When the (101̄0) face of ScZr₈ in P6/mmm (22.3 Å thick) is calculated with r²SCAN+SOC (remark: doubtful: it includes the strain energy of another functional's geometry), the E_surf is 1.98 J/m^2. When the (010) face of Sc₆Sb₃AsSe₂ in C2/m (11.8 Å thick) is calculated with vdW-DF-cx (remark: doubtful: it includes the strain energy of another functional's geometry), the E_surf is 1.14 J/m^2. We ran r²SCAN on the (110) face of Zr₂TiCu in P4/mmm (10.8 Å thick) and found that its E_surf is 1.75 J/m^2. When the (100) surface of Ag3In in Pmmn (9.4 Å film) is calculated with HSE (remark: doubtful: it includes the strain energy of another functional's geometry), the E_surf is 0.70 J/m^2.